DFT results

## Cs2AsTe3 (#14)
r2SCAN+rVV10 results
bulk modulus: 15 GPa